Simulation summary

r²SCAN predicts that 2H-AlCuO2 in P63/mmc, No. 194 (under biaxial strain of -3.6% in the (11-20) plane) has a strain perpendicular to the (11-20) plane of 2.330 %.
r²SCAN predicts that hexagonal Mn3Ge in P63/mmc, No. 194 (under biaxial strain of -2.4% in the (11-20) plane) has a strain perpendicular to the (11-20) plane of 0.995 %.
r²SCAN gives Sr2RaSe3 in P-3m1, No. 164 (under biaxial strain of +2% in the (11-20) plane) a strain perpendicular to the (11-20) plane of -1.327 %.
r²SCAN gives InY2RbS4 in P-6m2, No. 187 (under biaxial strain of +2% in the (11-20) plane) a strain perpendicular to the (11-20) plane of -1.159 %.